We ran r2SCAN meta-GGA on Hf4CN2 (C2/m) and found that its mean imaginary part of the interband dielectric function from 800 to 2500 nm is 23.
When GdMgZn2 (Fm-3m) is calculated with r2SCAN meta-GGA, the imaginary part of the interband dielectric function at 0.5 eV is 38, the imaginary part of the interband dielectric function at 0.75 eV is 15, the imaginary part of the interband dielectric function at 1 eV is 21, the imaginary part of the interband dielectric function at 1.25 eV is 29, the imaginary part of the interband dielectric function at 1.5 eV is 25 and the imaginary part of the interband dielectric function at 2 eV is 22.
We ran r2SCAN meta-GGA on skutterudite EuPt4Ge12 and found that its average net Bader charge per Eu atom is 1.44 e, its average net Bader charge per Pt atom is -0.99 e and its average net Bader charge per Ge atom is 0.21 e.
We ran r2SCAN meta-GGA on Sc8NiGa3 (P63mc) and found that its Ga NQCC (absolute value) is 13.8 MHz and its highest ν_NQR(Ga) is 7.43 MHz.
We ran r2SCAN+U on K2CeYO4 (P2/m) and found that its electron density-of-states effective mass is 1.3 m_0, its NC (300 K) is 3.6e+19 cm^-3, its gap to the next-higher conduction band in the same spin channel is 0.04 eV, its density of states effective mass of holes is 26 m_0, its effective density of states in the valence band at 300 K is 3.4e+21 cm^-3 and its splitting between the top valence band and the next same-spin band is 2.93 eV.
When LiBrO4·3H2O (P63mc) is calculated with r2SCAN+rVV10, the hydrostatic pressure coefficient of the energy gap is -119 meV/GPa, the calculated band gap volume deformation potential is 3.03 eV, the calculated hydrostatic deformation potential of the lowest direct gap (dE/d ln V) is 3.27 eV and the hydrostatic bulk modulus is 25.4 GPa.
We ran r2SCAN meta-GGA on Cs3KCd2F9 (P-3m1) and found that its K0 is 44 GPa.
We ran r2SCAN meta-GGA on Hf2CoAl3 (P63/mmc) and found that its absorption cross section per particle volume (C_abs/V) for a small sphere immersed in water, 400 to 700 nm is 13 μm²/μm³ and its absorption cross section per particle volume (C_abs/V) for a small sphere immersed in water, 700 to 1350 nm is 5.1 μm²/μm³.
When Ca4Cu5Si3 (Cm) is calculated with r2SCAN meta-GGA, the ρλ figure of merit along the worst transport axis is 81.6 ×10⁻¹⁶ Ω m².
When YbAuSb (P63mc) is calculated with r2SCAN meta-GGA, the average net Bader charge per Yb atom is 1.43 e, the average net Bader charge per Au atom is -0.95 e and the average net Bader charge per Sb atom is -0.47 e.
When Ba3CaO4 (Amm2) is calculated with r2SCAN meta-GGA, the avg. Bader vol. (Ba) is 24.5 Å3, the avg. Bader vol. (Ca) is 14.6 Å3 and the avg. Bader vol. (O) is 18.1 Å3.
We ran r2SCAN meta-GGA on HfTiMn2Ir2Al2 (P-4m2) and found that its cohesive energy with SOC is 5.36 eV atom⁻¹.